Q: What does PET-MAD (a learned potential) give for the interfacial O-Si⁴⁺-O hop of As in Si(111)/SiO2 (model D, site 38, θ(Si-O-Si) = 156°, 155°)?
A: The formation energy (reference: atom in c-Si) is 4.59 eV and the hop reaction energy (EFS − EIS) is -0.174 eV.

Task: estimate the PET-MAD (a learned potential) result for the interfacial Si hop in Si(110)/SiO2 (model D, path O-Si⁴⁺-O around site 12, θ(Si-O-Si) = 128°, 127°).
Answer: formation energy (reference: atom in c-Si) 4.31 eV and hop reaction energy (EFS − EIS) 0.404 eV

Task: estimate the BEEF-vdW (Quantum ESPRESSO) result for atomic oxygen on the Re monolayer supported on Ru/Os(0001) at a strain of +7%.
Answer: adsorption energy of atomic oxygen at 1/4 monolayer coverage -3.81 eV, ΔE_ads(O, 1/4 → 1/2 ML) -3.63 eV and differential adsorption energy of oxygen on going from 1/2 to 1 monolayer -3.22 eV

Task: estimate the r2SCAN (VASP, relaxed) result for the Ge-site Se impurity in the amorphous overlayer of Ti0.50(Si,Ge)0.50/Si0.5Ge0.5 contact sample #22 (site #1, neighbors Ti ×4, Ge ×2, Si ×1).
Answer: segregation energy ΔE_seg vs. bulk -2.42 eV, change in electron Schottky barrier height 0.0502 eV and change in volume relative to the undoped structure 3.45 Å3

Q: What does r2SCAN (VASP) give for O/Ir(111) after exposure to 10 L of O2 at 450 K?
A: The differential O adsorption energy at the final coverage is -1.68 eV and the average adsorption energy per O atom is -1.67 eV.

Q: What does r2SCAN (VASP, relaxed, spin orbit: False) give for In for Si in plane 2 (site 1, with 4 Si as neighbours) at a contact of amorphous Ti0.33Si0.67 on Si, sample 4?
A: The segregation energy ΔE_seg vs. bulk is -0.373 eV, the change in electron Schottky barrier height is 0.199 eV and the change in volume relative to the undoped structure is 5.07 Å3.

Q: What does r2SCAN (our DFT code, relaxing) give for the Σ3(112) copper grain boundary with hydrogen in interstice 1 and silicon replacing the host atom at the tight site?
A: The segregation energy normalised per defect is 0.0336 eV, the grain boundary energy is 0.742 J m⁻², the grain boundary expansion is 1.13 Å and the area-specific resistance (ASR) is 0.5131 fΩ m².

Task: estimate the PET-MAD (a learned potential) result for the Σ11(332) molybdenum grain boundary with the atom at its largest-volume site removed.
Answer: segregation energy normalised per defect -2.64 eV and grain boundary expansion 0.171 Å

Task: estimate the r2SCAN (CP2K, on a learned potential's structure) result for the Mo Σ3(111) GB with C (site 1) and O (site 3) interstitials plus substitutional O (small-volume site).
Answer: area-specific resistance (ASR) 2.115 fΩ m²

Q: What does PET-MAD (a learned potential) give for C hopping along Si⁰-Sn(for Si³⁺)-NH(for O) at a Si(110)/SiO2 interface, model D (entry 7: Si-Si 2.23 Å, Si-O-Si 127°)?
A: The hop reaction energy (EFS − EIS) is 3.08 eV and the energy barrier for the hop is 4.65 eV.

Task: estimate the PET-MAD (a learned potential) result for a Σ13(510) grain boundary in W with Cl for its roomy atom.
Answer: segregation energy normalised per defect -3.00 eV and grain boundary expansion 1.16 Å

Q: What does PET-MAD (a learned potential, grain ang: 18, relaxed ang: 12) give for a Σ3 twist (110) grain boundary in Mo with S for its tight atom?
A: The segregation energy normalised per defect is -0.823 eV and the grain boundary expansion is 0.665 Å.

Task: estimate the the mean of r2SCAN and BEEF-vdW result for surface oxygen on a monolayer Pt film on Ir(111) after 1000 × 10⁻⁶ Torr·s of O2 at 400 K.
Answer: differential O adsorption energy at the final coverage -0.636 eV and average adsorption energy per O atom -0.567 eV

Task: estimate the a tunnelling model on r2SCAN (VASP, unrelaxed) result for As for Si in plane 2 (site 1, with 1 Ti and 4 Si as neighbours) at a contact of amorphous Ti0.50Si0.50 on Si, sample 11.
Answer: log₁₀[ρc/(Ω cm²)] -9.31

Task: estimate the HSE06 + spin-orbit coupling result for the Ge-site P impurity in the a-Ti0.50(Si,Ge)0.50 contact layer on Si0.5Ge0.5 (sample 17, site 2, coordination shell: 3 Ti, 3 Si).
Answer: segregation energy ΔE_seg vs. bulk -1.39 eV and change in electron Schottky barrier height 0.0795 eV

Task: estimate the PET-MAD (a learned potential) result for S hopping along Si⁴⁺-O-Ge(for Si⁴⁺) in amorphous SiO2, model B (across 1: Si-O-Si 114°) at -2.1% strain.
Answer: hop reaction energy (EFS − EIS) -0.902 eV and energy barrier for the hop 0.939 eV

Q: What does PET-MAD (a learned potential) give for the W Σ5(310) GB with Si substituting for W at the expanded site?
A: The segregation energy normalised per defect is -1.14 eV and the grain boundary expansion is 1.17 Å.

Q: What does PET-OMATPES (a learned potential) give for a Σ5(210) Co GB with O_i at site 1?
A: The segregation energy normalised per defect is -1.16 eV, the grain boundary energy is 0.145 J m⁻² and the grain boundary expansion is 0.631 Å.

Task: estimate the PET-MAD (a learned potential, unrelaxed) result for the Sb dopant occupying Ge site 3 in plane 1 of an amorphous Ti0.50Ge0.50 contact to Ge (2 Ti and 3 Ge nearest neighbors, sample 1).
Answer: segregation energy ΔE_seg vs. bulk -0.742 eV

Q: What does r2SCAN (our DFT code, on a learned potential's structure, transmission mesh ang: 130) give for the Σ5(100) twist GB of Cu with its roomy lattice site vacant?
A: The area-specific resistance (ASR) is 0.1847 fΩ m².

Q: What does PET-MAD (a learned potential) give for a Σ = 9 (114) grain boundary in Mo with solute O in interstitial void 3?
A: The segregation energy normalised per defect is -2.60 eV and the grain boundary expansion is 0.471 Å.

Q: What does LDA (SIESTA, on a learned potential's structure, single-ζ) give for a Σ5(310) grain boundary in Cu with O for its roomy atom and S for its tight atom?
A: The area-specific resistance (ASR) is 1.698 fΩ m².

Q: What does r2SCAN (VASP, relaxed) give for silicon contacted by amorphous Ti0.33Si0.67 (sample 1) with Ga in place of Si at site 1 of plane 4 (4 neighboring Si atoms)?
A: The segregation energy ΔE_seg vs. bulk is -0.228 eV, the change in electron Schottky barrier height is 0.601 eV and the change in volume relative to the undoped structure is -0.508 Å3.

Q: What does PET-MAD (a learned potential) give for K migration along O-Si⁴⁺-O at the Si(111)/SiO2 interface under -2.4% strain (model A, around site 1, Si-O-Si angles 117° and 117°)?
A: The formation energy (reference: atom in c-Si) is -7.53 eV and the hop reaction energy (EFS − EIS) is 4.94 eV.